Simulation summary

InLaTe3Zn [P21/m] by r²SCAN+rVV10 → energy above hull (E_hull) 132 meV atom⁻¹, atomization energy per atom 3.61 eV/atom, density 5.61 g/cm^3, formation energy per atom including spin-orbit coupling -0.924 eV/atom
GaOF [P21/c] by HSE06 hybrid DFT → calculated minimum vertical gap between the valence and conduction bands 5.05 eV, bandgap calculated with spin–orbit coupling (SOC) 4.95 eV
BiHfMg2O6 [R3] by HSE06 hybrid DFT → calculated bandgap 0.90 eV
CuGe2PtY [I-4m2] by r2SCAN meta-GGA → free-carrier plasma energy without interband screening 5.21 eV, lowest bare plasma energy over all polarisations 4.66 eV, energy of the lowest-lying plasmon 15.82 eV, plasmonic FOM (−Re ε/Im ε) at 633 nm 0.03, solar absorptance of an opaque sample 45 %, fraction of daylight transmitted by a 10-nm-thick film 33 %
Mg2MnO6Sn [R3] by r²SCAN+U → energy above hull (E_hull) 63 meV atom⁻¹, density 5.14 g/cm^3, formation energy per atom including spin-orbit coupling -2.344 eV/atom
Ca2PdSn3 [Cm] by r2SCAN meta-GGA → CIELAB lightness L* 79, redness (a*) 1, CIE b* -1, C* value in CIELAB color space 2
Ba3CaRe2N6 [P-3m1] by r2SCAN meta-GGA → magnitude of the Re quadrupole coupling constant 2614 MHz, highest NQR transition frequency for Re 784 MHz, EFG tensor eigenvalue V_zz for N 6.00 ×10²¹ V/m², asymmetry parameter of the electric field gradient at N 0.52, magnitude of the N quadrupole coupling constant 2.96 MHz, highest NQR transition frequency for N 2.61 MHz
Ba3Hf2O9Y [P-3m1] by r2SCAN meta-GGA → mean atoms-in-molecules (AIM) charge on Ba 1.59 e, mean atoms-in-molecules (AIM) charge on Y 2.20 e, mean atoms-in-molecules (AIM) charge on Hf 2.68 e, mean atoms-in-molecules (AIM) charge on O -1.37 e
Pd8SeTe2 [C2/m] by r2SCAN meta-GGA → EFG tensor eigenvalue V_zz for Te 5.51 ×10²¹ V/m², asymmetry parameter of the electric field gradient at Te 0.30, EFG tensor eigenvalue V_zz for Se -12.6 ×10²¹ V/m², asymmetry parameter of the electric field gradient at Se 0.12
Ca2Ga4Ir3Zn [P-4m2] by r2SCAN meta-GGA → number of electrons in occupied 5d states per Ir atom 8.3, centre of gravity of the occupied Ir 5d states with respect to the Fermi energy -2.55 eV, number of electrons in occupied 3d states per Zn atom 9.9, centre of gravity of the occupied Zn 3d states with respect to the Fermi energy -7.72 eV, number of electrons in occupied 4s states per Ga atom 1.3, centre of gravity of the occupied Ga 4s states with respect to the Fermi energy -6.99 eV
CoCuF6Rh [Pc] by r²SCAN+U → volume 12.0 Å³/atom
CoIn3 [Pnma] by r2SCAN meta-GGA → mean atoms-in-molecules (AIM) charge on Co -0.48 e, mean atoms-in-molecules (AIM) charge on In 0.16 e
AsCs2Li [Cmcm] by r²SCAN+rVV10 → hole eff. mass (a direction) 2.1 m0, hole mass parallel to the c-axis 3.1 m0, b-axis hole mass m_h,b 5.6 m0
IrMgNaO4 [Imma] by r2SCAN meta-GGA → volume 12.1 Å³/atom
Mg6Pd5Sn [Immm] by r2SCAN meta-GGA → E_f -0.61 eV/atom
Ca2N4NbZr [P2/m] by r2SCAN meta-GGA → ε_2 at 0.5 eV excluding the intraband (Drude) term 1.9, ε_2 at 0.75 eV excluding the intraband (Drude) term 1.1, ε_2 at 1 eV excluding the intraband (Drude) term 2.3, ε_2 at 1.25 eV excluding the intraband (Drude) term 1.2, ε_2 at 1.5 eV excluding the intraband (Drude) term 0.48, ε_2 at 2 eV excluding the intraband (Drude) term 0.52
Pd6VW [P-6m2] by r2SCAN meta-GGA → g(E_F) 0.51 per eV per atom
InO8PuSc2 [Cmmm] by r²SCAN+U → magnitude of the In quadrupole coupling constant 330 MHz, highest NQR transition frequency for In 53.6 MHz
Hf3N2 [R3m] by r2SCAN meta-GGA → N(E_F) with SOC 0.47 per eV per atom, cohesive energy with SOC 7.03 eV/atom
V2P2O7 [C2/m] by r²SCAN+U → energy above hull (E_hull) 23 meV atom⁻¹, density 3.71 g/cm^3
hexagonal GePd2 [P-62m] by r2SCAN meta-GGA → shear modulus G 43.0 GPa, modulus of elasticity 119 GPa, Poisson ratio 0.38, density 10.5 g/cm^3, bulk modulus 165 GPa, universal elastic anisotropy (A_U) 1.9 [experiment: density 10.69 g/cm³ (Fe2P type, X-ray density)]
Bi2CoHf2Ir [Pm] by HSE06 hybrid DFT → calculated bandgap 0.85 eV
BaF6NaPd [C2] by r2SCAN meta-GGA → magnetic moment per atom 0.11 μB per atom
KCuScSe3 [P21/m] by r²SCAN+rVV10 → real part ε_1 of the complex permittivity for 633 nm light 4.6, imaginary part of the relative permittivity at 633 nm 2.0
C17H16O5 [P-1] by r²SCAN+rVV10 → energy above hull (E_hull) 275 meV atom⁻¹, atomization energy per atom 5.00 eV/atom, density 1.46 g/cm^3
C16H14Cl2N2O2 [P-1] by r²SCAN+rVV10 → magnitude of the N quadrupole coupling constant 3.91 MHz, highest NQR transition frequency for N 3.58 MHz, EFG tensor eigenvalue V_zz for Cl 35.0 ×10²¹ V/m², asymmetry parameter of the electric field gradient at Cl 0.07, magnitude of the Cl quadrupole coupling constant 69.1 MHz, highest NQR transition frequency for Cl 34.6 MHz
Nb5V5Si6 [Pm] by r2SCAN meta-GGA → magnetic moment per atom 0.08 μB per atom
Ru2ScTi [P4/mmm] by r2SCAN meta-GGA → number of electrons in occupied 3d states per Sc atom 1.8, centre of gravity of the occupied Sc 3d states with respect to the Fermi energy -1.90 eV, number of electrons in occupied 3d states per Ti atom 2.7, centre of gravity of the occupied Ti 3d states with respect to the Fermi energy -2.15 eV, number of electrons in occupied 4d states per Ru atom 7.5, centre of gravity of the occupied Ru 4d states with respect to the Fermi energy -2.10 eV
CrP2RbS2Se5 [C2] by r²SCAN+rVV10 → mean atoms-in-molecules (AIM) charge on Rb 0.85 e, mean atoms-in-molecules (AIM) charge on Cr 1.31 e, mean atoms-in-molecules (AIM) charge on P 0.83 e, mean atoms-in-molecules (AIM) charge on Se -0.43 e, mean atoms-in-molecules (AIM) charge on S -0.84 e
Rb2CaCd2O4 [C2/m] by r2SCAN meta-GGA → E_f -1.67 eV/atom
C3Nb2Zr [Immm] by r2SCAN meta-GGA → mean atoms-in-molecules (AIM) charge on Zr 1.98 e, mean atoms-in-molecules (AIM) charge on Nb 1.85 e, mean atoms-in-molecules (AIM) charge on C -1.89 e
ClCs4HTe [I4mm] by r²SCAN+rVV10 → closest Cs–H contact distance 2.84 angstrom, closest Cs–Cl contact distance 3.61 angstrom, closest Cs–Te contact distance 3.65 angstrom